Computed values

| Formula | Case | Functional | Remark | Net s spin on the atom (in its PAW sphere) [electrons] | Net p spin on the atom (in its PAW sphere) [electrons] | Net d spin on the atom (in its PAW sphere) [electrons] |
|---|---|---|---|---|---|---|
| low-density amorphous InGaZnO4 (5.24 g/cm³) | Zn atom (neighbours O at 1.88 and 1.89 Å; H at 1.56 Å; nearest metal Zn at 2.93 Å; 1.56 Å from the defect) at an O vacancy with one H 2.5 Å away (charge 0; as H on metal; the missing O was bonded to 1 Ga and 2 Zn; the metals nearest to the vacant site are Ga at 1.7 Å, Zn at 1.8 Å, Zn at 2.2 Å, Ga at 3.5 Å and Zn at 3.6 Å) | LAK on r²SCAN geometries | a learned potential made the glass; this form is never the stable one in HSE06 | -0.003 | 0.004 | 0.010 |